When Ga7N2P5 in #160 is calculated with PET-OMat-S (machine-learned potential), the volume per atom is 18.2 A^3/atom.
When Ga3P2As in P3m1 is calculated with DFT (PBE), the formation energy is -0.39 eV per atom.
We ran DFT-LDA on defect chalcopyrite ZnGa2Te4 in I-4 and found that its calculated VBM–CBM gap is 0.86 eV. In experiments on it, the band gap is 1.35 eV (defect chalcopyrite, 298 K, structure uncertain).
We ran DFT (PBEsol) on a freestanding sheet of Cl2NiO8 and found that its electron affinity is 6.37 eV.
When HfZrO4 (hafnium zirconate) in #7 ((001)-plane biaxial strain: -2.4%, cell clamped out of plane) is calculated with DFT (r2SCAN), the avg. NN distance r_NN is 2.036 Å, the minimum distance from O to its nearest neighbors is 2.003 Å and the distance from oxygen to the furthest atom in its first coordination sphere is 2.202 Å.
We ran DFT (PBE) on GdOPZn in #166 (+1% uniaxial deformation along [1-100]) and found that its net magnetic moment μ is 1.75 Bohr magnetons per atom.
When ClPZr in #115 (at 0.5 GPa) is calculated with vdW-DF-cx, the calculated VBM–CBM gap is 0.45 eV.
When HfTa3C4 in Pm-3m (at 2.5 GPa) is calculated with DFT (PBE) (remark: doubtful), the average DOS within approximately ±0.2 eV of the Fermi level is 0.284 states/eV per atom.